PBEsol gives FeCsO₆I (P312, No. 149) (at 5 gigapascals) a largest spin moment on one atom of 1.666 μB.
HSE06 gives the titanium vanadium oxide TiVO₄ (C2/m, No. 12) a largest spin moment on one atom of 1.000 μB.
B1WC predicts that the strontium copper fluoride Sr₂CuF₆ (Cmce, No. 64) (uniaxial strain ∥ [100]: +1%) has a largest spin moment on one atom of 0.765 μB.
HSE06 predicts that the iron nickel selenide FeNiSe₄ (P2₁/c, No. 14) has a largest spin moment on one atom of 1.453 μB.